Calculated properties

B33 NiTi, (001)-plane biaxial strain: -1.5% by LDA -> density of states within about 0.2 eV of the Fermi energy 0.753 states/eV per atom, average band velocity magnitude at EF 2.064 10⁵ m/s
NbFe4Au [F-43m], on the lattice of ZrFe4Au by HSE06 -> net magnetic moment μ 1.67 Bohr magnetons per atom
BaZn [Cmcm] by r2SCAN -> E_form -0.18 eV per atom
orthorhombic iron boride FeB2 [Pmmn], constrained to the RuB2 lattice by HSE06 -> density of states within about 0.2 eV of the Fermi energy 0.110 states/eV per atom
trigonal lanthanum hafnium bismuth oxide LaHfBiO6 [P312] by SevenNet-l3i5 (machine-learned potential) -> modulus of rigidity (Hill average) 44.66 GPa, Young's modulus (Voigt–Reuss–Hill average) 118.6 GPa, c11 214.7 GPa, c12 117.3 GPa, c13 82.13 GPa, c33 116.4 GPa
BiSbSe2Te [Cm] by r²SCAN+D3(BJ) -> average volume per atom 29.9 Å³ per atom
trigonal MgCd3SeTe3 [P3m1] by PBEsol -> E_form -0.52 eV per atom
orthorhombic ZrPdGeSi [Pmn2_1] by PBEsol (remark: without LO-TO splitting) -> maximum zone-center phonon frequency (no LO-TO splitting) 331 cm-1
BaCaS2 [P63/mmc] by PBEsol -> min. optical phonon freq. at Γ (imag. as negative) 61.12 cm-1, average lattice thermal conductivity at room temperature 4.369 W/(m·K), κL perpendicular to c at room temperature 4.567 W/(m·K), c-axis lattice thermal conductivity at room temperature 3.973 W/(m·K), isotropic average of the lattice thermal conductivity tensor at room temperature in the absence of isotopic disorder 4.420 W/(m·K)
hexagonal Gd-Ir-Pt compound GdIr3Pt2 [P6/mmm] by LDA -> density of states within about 0.2 eV of the Fermi energy 0.823 states/eV per atom, spin polarization P close to the Fermi level -0.61 %, maximum spin magnetic moment on a single atom 6.894 μB
tetragonal Ba4AsBiO [I4mm] by r2SCAN -> harmonic average of the effective mass of holes over crystal directions 0.306 mₑ
cubic Ta-Cu-Co compound TaCuCo4 [F-43m] by PET-OMat-S (machine-learned potential) -> min. optical phonon freq. at Γ (imag. as negative) 100.8 cm-1
orthorhombic Ta4CN3 [Pmm2] by r2SCAN -> density of states within about 0.2 eV of the Fermi energy 0.404 states/eV per atom
rhombohedral CdGa4P4Se [R3m], -0.5% axial strain in the [0001] direction by r2SCAN -> calculated VBM–CBM gap 1.67 eV
tetragonal Ba-Ga compound BaGa2 [I4_1/amd] by r2SCAN -> crystallographic density Dx 5.356 g/cc, mean nearest-neighbor separation 2.943 Å, cell parameter a 4.649 Å, c-axis length 15.88 Å, average Ga-site bond length (3 nearest neighbors) 2.666 Å
monoclinic cadmium mercury zinc sulfide CdHgZn2S4 [Cm], -1.5% axial strain in the [010] direction by r2SCAN -> cell parameter a 14.74 Å, unit cell dimension b 3.904 Å, c-axis length 6.992 Å, crystallographic density Dx 5.314 g/cc, mean nearest-neighbor separation 2.387 Å, minimum distance from S to its nearest neighbors 2.320 Å
Hf3WO8 [Immm], on the lattice of Ir3WO8 by PBEsol+SOC -> calculated VBM–CBM gap 0.00 eV
AgIr2CuAl4 [P4mm] by HSE06 (remark: doubtful: it includes the strain energy of another functional's geometry) -> E_form -0.62 eV per atom
tetragonal Sr-Ca-Li compound Sr3CaLi2 [P4/mmm] by PBEsol -> ρ(300 K) 20.5 μΩ·cm
triclinic H2GaCl5 [P1] by HSE06+D3(BJ) (remark: doubtful) -> harmonic average of the effective mass of holes over crystal directions 2.438 mₑ
hexagonal Mg3BN3, uniaxial ε_[1-100] = +3%, ε⊥ = 0 by PBEsol -> strain energy 5.272 meV/atom, uniaxial stress σ (positive in tension) 4.472 GPa
tetragonal BaSiN2 [I-42d], (110)-plane biaxial strain: +2.4% by SOGGA11 -> static relative permittivity 38.4
rhombohedral titanium nitride Ti3N4 [R-3m] by BEEF-vdW -> average volume per atom 10.1 Å³ per atom
LaAuGa3 [I4mm] by PBEsol -> average volume per atom 20.1 Å³ per atom